DFT results

| formula | case | theory | remark | EB (bound if positive) relative to 2 separate interstitial H atoms at 3.5 Å in a-SiO₂, for EF = E_midgap(a-La₂O₃) [eV] | E_bind (>0 if bound) with respect to 2 separate H_i at 3.5 Å inside a-SiO₂, EF at the a-La₂O₃ conduction-band minimum [eV] |
|---|---|---|---|---|---|
| an O vacancy with added 2 H near the interface of amorphous La2O3 on amorphous SiO2 | 6.0 Å into the amorphous SiO2 from interface 1 | DFT-HSE06 | one site in one model; not checked against measurements | 0.33 | 0.19 |